1. otherwise H-terminated Si(001)-2×1, band of the Ge-Si stretch of SiH3 bonded to Ge (mixed with the motion of the slab's own bonds; one mode per cell) at the reacting site after the step SiH3Cl(g) → SiH3* + Cl* (at the two atoms of one dimer (bare Ge and bare Ge)), A_cell = 2.4 nm²: DFT (PBEsol) (remark: not checked against measurements; the product may have lower forms) per-cell infrared absorption intensity for light polarized normal to the surface 0.1 km/mol
2. amorphous SiO2 with 4.1 OH per nm², band of the umbrella of CH3 bonded to C (one mode per cell) at the reacting site after the step O-H* + Si(nPr)Cl3 → O-Si(nPr)Cl2* + HCl, 1.5 nm² cell: DFT (PBEsol) (remark: not checked against measurements; one small patch, and a learned potential made the glass; the product may have lower forms; rough, from few k-points) IR intensity per cell summed over both in-plane directions 2.4 km/mol